Simulation summary

[r2SCAN+rVV10] C16H14N2O4S (space group P21, monoclinic): average volume per atom = 9.7 Å³/atom